Computed values

| formula | space group | case | method | volume per atom [Å³/atom] |
|---|---|---|---|---|
| tetragonal ordered Mg0.5Hg0.5Se | I-42d, tetragonal | -2% uniaxial strain along [001] | DFT-PBEsol | 27 |